compound; method; dNN(H–O) [Å]; dNN(B–O) [Å]; dNN(Cs–O) [Å]
ramanite-(Cs) (CsB5O6(OH)4·2H2O); r²SCAN+rVV10; 0.98; 1.35; 3.06